| Formula | Space group | System | Method | Remark | Smallest-magnitude principal value of the ¹³⁹La hyperfine tensor [MHz] | Middle eigenvalue of the ¹³⁹La hyperfine interaction tensor (ordered by absolute value) [MHz] | Eigenvalue of the ¹³⁹La hyperfine interaction tensor with the largest absolute value [MHz] |
|---|---|---|---|---|---|---|---|
| hexagonal La2O3 | P-3m1 | N on O's site, charge 0, spin 1/2, on the O site with 6 La at a mean 2.73 Å, about D3d symmetry, nucleus: La with 6 O at 2.35 to 2.73 Å and 1 N at 2.76 Å, 2.76 Å from the atom with the most spin, mean of 6 alike | DFT-HSE06 | the isotropic part lacks core polarization | -4.19 | -6.10 | 23.6 |